DFT results

hexagonal silicon carbide (SiC) (space group P63mc, #186), recoiling Si atom, 4H structure, 0 K, supercell of 192 atoms, struck atom 4-fold coordinated by C on one of the symmetry-distinct sites, initial kinetic energy 24.8 eV, directed ≈3° from [10-10] and 17° from the line to a bonded atom, aimed 0.5 Å wide of the C atom 1.8 Å down the path, one simulation / r2SCAN molecular dynamics / number of carbon vacancies remaining: 0.00 / number of silicon vacancies remaining: 0.00 / final N_int + N_off-site + N_antisite: 1 / number of same-species replacements: 1 / final PKA displacement: 0.2 Å
aqueous [Ni(H2O)6]³⁺, octahedral, doublet / ωB97M-V/SMD//B3LYP-D4 with 12 explicit outer waters / mean IAO-derived total charge carried by the outer-shell waters: 1.05 e
amorphous oxide of In and Ga in the atomic ratio 1:1, O atom (bonded to 1 In and 2 Ga; 3.03 Å from the defect) at an O vacancy holding two H (charge +2; as one H on metal and a hydroxyl; the missing O was bonded to 1 In and 2 Ga; nearest metals Ga at 1.6 Å, In at 2.1 Å, Ga at 2.7 Å, Ga at 3.0 Å and In at 3.2 Å) / LAK on r2SCAN geometries (remark: such values missed their lab check; a learned potential made the glass; the sign means little, as η is near 1) / C_Q(¹⁷O): -3.17 MHz
SiCl2 adsorbed on Si-terminated TiSi(210) (axes b < c < a) / r2SCAN+rVV10//rev-vdW-DF2 (remark: the same calculation in rev-vdW-DF2 missed its lab check) / Ead (negative = bound): -2.62 eV / formation energy E_f with respect to gaseous HCl, SiH4 and H2: -2.54 eV
the reaction BHCl2* → BHCl* + Cl* on W(110) / harmonic transition-state theory on rev-vdW-DF2 (remark: this method missed its lab check on barriers) / log10(kf/s⁻¹) at 200 °C: 12.3 / log10(kf/s⁻¹) at 300 °C: 12.5 / log10(kf/s⁻¹) at 400 °C: 12.6 / common logarithm of the rate constant of the back reaction in s⁻¹ per site, at 300 °C and unit coverages: 3.8 / log10 of the fraction of gas-phase collisions with the surface that lead to reaction at 300 °C: 0.0
bare W(110) versus amorphous SiO2 with 4.1 OH per nm², initial uptake of isopropoxodimethylaluminium after the inhibitor (dimethylamino)trimethylsilane (100 Pa; a full layer wherever it stays), precursor at 10 Pa / transition-state theory on rev-vdW-DF2//r2SCAN+rVV10 (no better than guessing on published processes) (remark: this method missed its lab check on sticking probabilities; first steps on ideal surfaces, not a film's selectivity; one patch of a glass that a learned potential made; the limits are for a further step that takes 1 s or no time; the reference surface relaxed to a lower form; the slab has a lower form; this approach missed its lab check on selectivity; uptake on SiO2 is rough; uptake on W(110) is rough) / lower bound on log10(r_uptake on W(110) / r_uptake on SiO2) at 150 °C: 2.8 / lower bound on log10(r_uptake on W(110) / r_uptake on SiO2) at 250 °C: 2.6 / upper estimate of log10 of the uptake rate on W(110) relative to SiO2 at 150 °C: 8.6 / upper estimate of log10 of the uptake rate on W(110) relative to SiO2 at 250 °C: 7.3
monoclinic IGZO (InGaZnO4) (space group P2/m, #10), Se_O, ordered cation arrangement, at the O site with 2 Ga and 2 Zn nearest neighbours, mean distance 2.03 Å, net magnetization 1 μB in charge state +3 and 0 μB in charge state +2, metastable structure in charge state +3 / HSE06 hybrid DFT (remark: one charge is never the lowest (negative U); one charge would lose its carrier to a band; such values missed their lab check) / effective mode energy in charge state +3, one-dimensional +3/+2 configuration coordinate: 17 meV / relaxation energy in charge state +2, from the equilibrium geometry of charge state +3: 1.25 eV / Huang-Rhys parameter for charge state +2, from the relaxed geometry of charge state +3: 54 / effective mode energy in charge state +2, one-dimensional +3/+2 configuration coordinate: 20 meV / spectral width of the emission at T = 0 K (e⁻ capture, initial q = +3): 0.48 eV
wurtzite AlN alloyed with Mg and Sn at 16.7% and 16.7% of the cation sites, respectively, fully relaxed, single Al32Mg8Sn8N48 SQS, single domain / DFT-LDA (remark: not checked against measurements) / second-order elastic constant C11: 322 GPa / second-order elastic constant C12: 128 GPa / second-order elastic constant C13: 104 GPa / second-order elastic constant C33: 302 GPa / second-order elastic constant C44: 91 GPa